{"compound": "aqueous [Pt(C3H4N2)(H2O)3]²⁺", "system": "square planar, singlet, ligand bound by 1 ring N, protonated at ring N; ligand, in any protonation state: imidazole", "method": "B3LYP-D4/C-PCM with no outer waters", "bond length from Pt to the ligand's ring N [Å]": 1.989, "shortest bond length from Pt to water [Å]": 2.045, "longest bond length from Pt to water [Å]": 2.084}
{"compound": "aqueous [Pt(C₆H₅N₃)(H₂O)₃]²⁺ ion", "system": "square planar, singlet, ligand bound by 1 ring N, protonated at ring N; ligand, in any protonation state: benzotriazole", "method": "B3LYP-D4/C-PCM with no outer waters", "bond length from Pt to the ligand's ring N [Å]": 1.983, "shortest bond length from Pt to water [Å]": 2.041, "longest bond length from Pt to water [Å]": 2.076}